First-principles data

r2SCAN+rVV10 run on polar orthorhombic (Pca21) ZrO2 with La on 3.12% of the cation sites and H on 1.56% of the anion sites, stress-free, one quasi-random Zr31LaO63H cell, lowest unconstrained path found for polarization reversal in 32 formula units (remark: not checked against measurements; its saddle is one of uniform reversal) finished: ΔE_sw (switching barrier) = 42.4 meV per formula unit
HSE06 on r2SCAN+rVV10 geometries run on wurtzite-type GaN with calcium substituted on 16.7% and hafnium on 16.7% of the cation sites, (0001) film at -2% biaxial strain, one quasi-random Ga32Ca8Hf8N48 cell, lowest unconstrained path found for polarization reversal in 48 formula units (remark: not checked against measurements) finished: ΔE_sw (switching barrier) = 68.1 meV per formula unit
r2SCAN+rVV10 run on wurtzite Al0.67Sc0.33N co-doped with Si on 2.08% of cation sites and C on 2.08% of anion sites, stress-free, one quasi-random Al31Sc16SiCN47 cell, lowest unconstrained path found for polarization reversal in 48 formula units (remark: not checked against measurements) finished: ΔE_sw (switching barrier) = 58.7 meV per formula unit
DFT (PBEsol) run on polar orthorhombic (Pca21) Hf0.25Zr0.75O2 with Si on 3.12% of the cation sites, stress-free, one quasi-random Zr24Hf7SiO64 cell, uniform polarization reversal with oxygen crossing the cation planes, through Pbcm (remark: not checked against measurements) finished: ΔE_sw (switching barrier) = 155.0 meV per formula unit, energy of the switched state referenced to the as-built state, dopants staying on the same sites = -0.4 meV per formula unit, P_s = ΔP/2 along the c axis = 72.2 μC cm⁻²
DFT (PBEsol) run on wurtzite-type BeO with zinc substituted on 16.7% of the cation sites, stress-free, one quasi-random Be40Zn8O48 cell, uniform polarization reversal through the layered hexagonal structure (remark: not checked against measurements) finished: ΔE_sw (switching barrier) = 266.7 meV per formula unit, energy of the switched state referenced to the as-built state, dopants staying on the same sites = 0.3 meV per formula unit
HSE06 on r2SCAN+rVV10 geometries run on wurtzite-type AlN with indium substituted on 4.17% and lanthanum on 4.17% of the cation sites, stress-free, one quasi-random Al44In2La2N48 cell, uniform polarization reversal through the layered hexagonal structure (remark: not checked against measurements) finished: ΔE_sw (switching barrier) = 270.5 meV per formula unit
DFT (r2SCAN) run on polar orthorhombic (Pca21) Hf0.5Zr0.5O2 with Sr on 6.25% of the cation sites and compensating vacancies on 3.12% of the O sites, (001) film at -2% biaxial strain, one quasi-random Hf15Zr15Sr2O62 cell, uniform polarization reversal with oxygen crossing the cation planes, through Pbcm (remark: not checked against measurements) finished: ΔE_sw (switching barrier) = 128.0 meV per formula unit, energy of the switched state referenced to the as-built state, dopants staying on the same sites = 0.3 meV per formula unit, P_s = ΔP/2 along the c axis = 61.8 μC cm⁻²
DFT (LDA) run on polar orthorhombic (Pca21) ZrO2 with Pr on 6.25% of the cation sites and compensating vacancies on 1.56% of the O sites, stress-free, one quasi-random Zr30Pr2O63 cell, uniform polarization reversal through the tetragonal structure (remark: not checked against measurements) finished: ΔE_sw (switching barrier) = 37.1 meV per formula unit, energy of the switched state referenced to the as-built state, dopants staying on the same sites = 29.3 meV per formula unit, P_s = ΔP/2 along the c axis = 47.8 μC cm⁻²
DFT (LDA) run on AlN (wurtzite, overall cation-site occupancy: Mg 25%, Hf 25%, dopants in full columns along c), stress-free, Al24Mg12Hf12N48 cell, uniform polarization reversal through the layered hexagonal structure (remark: not checked against measurements) finished: ΔE_sw (switching barrier) = 24.9 meV per formula unit, energy of the switched state referenced to the as-built state, dopants staying on the same sites = -1.5 meV per formula unit, P_s = ΔP/2 along the c axis = 89.8 μC cm⁻²
DFT (PBEsol) run on Hf0.5Zr0.5O2 in the polar orthorhombic Pca2_1 structure with Al replacing 3.12% and Sc replacing 3.12% of the cations, charge-balanced by vacancies on 1.56% of the O sites, stress-free, one quasi-random Hf15Zr15AlScO63 cell, uniform polarization reversal with oxygen crossing the cation planes, through Pbcm (remark: not checked against measurements) finished: ΔE_sw (switching barrier) = 137.4 meV per formula unit, energy of the switched state referenced to the as-built state, dopants staying on the same sites = 0.0 meV per formula unit, P_s = ΔP/2 along the c axis = 70.1 μC cm⁻²
DFT (PBEsol) run on polar orthorhombic (Pca21) HfO2 with Li on 6.25% of the cation sites and compensating vacancies on 4.69% of the O sites, stress-free, one quasi-random Hf30Li2O61 cell, uniform polarization reversal through the tetragonal structure (remark: not checked against measurements; the tetragonal structure is distorted) finished: ΔE_sw (switching barrier) = 21.6 meV per formula unit, energy of the switched state referenced to the as-built state, dopants staying on the same sites = 5.8 meV per formula unit, P_s = ΔP/2 along the c axis = 40.6 μC cm⁻²
DFT (r2SCAN) run on Pca2₁ HfO2 with Sc on 6.25% and V on 6.25% of the cation sites, stress-free, one quasi-random Hf28Sc2V2O64 cell, uniform polarization reversal with the polar and spacer layers swapping roles (remark: not checked against measurements; another path to the same state is lower) finished: ΔE_sw (switching barrier) = 26.0 meV per formula unit
HSE06 on r2SCAN+rVV10 geometries run on wurtzite ZnO with 8.33% of the anions replaced by S, stress-free, Zn48O44S4 cell, lowest unconstrained path found for polarization reversal in 48 formula units (remark: not checked against measurements) finished: ΔE_sw (switching barrier) = 55.8 meV per formula unit
DFT (PBEsol) run on ferroelectric Pca21-phase ZrO2 with uncompensated V_O (3.12% of O sites), (111) film at 0% biaxial strain, Zr32O62 cell, uniform polarization reversal with oxygen crossing the cation planes, through Pbcm (remark: not checked against measurements) finished: ΔE_sw (switching barrier) = 120.2 meV per formula unit, energy of the switched state referenced to the as-built state, dopants staying on the same sites = 2.4 meV per formula unit, P_s = ΔP/2 along the c axis = 64.1 μC cm⁻²
DFT (r2SCAN) run on polar orthorhombic (Pca21) ZrO2 with In on 6.25% of the cation sites and compensating vacancies on 1.56% of the O sites, (111) film at 0% biaxial strain, one quasi-random Zr30In2O63 cell, uniform polarization reversal with the polar and spacer layers swapping roles (remark: not checked against measurements) finished: ΔE_sw (switching barrier) = 34.5 meV per formula unit, energy of the switched state referenced to the as-built state, dopants staying on the same sites = 9.5 meV per formula unit, P_s = ΔP/2 along the c axis = 47.7 μC cm⁻²
DFT (PBEsol) run on polar orthorhombic (Pca21) Hf0.5Zr0.5O2 with Li on 6.25% of the cation sites and compensating vacancies on 4.69% of the O sites, stress-free, one quasi-random Hf15Zr15Li2O61 cell, lowest unconstrained path found for polarization reversal in 32 formula units (remark: not checked against measurements; the polar phase is strongly distorted) finished: ΔE_sw (switching barrier) = 11.6 meV per formula unit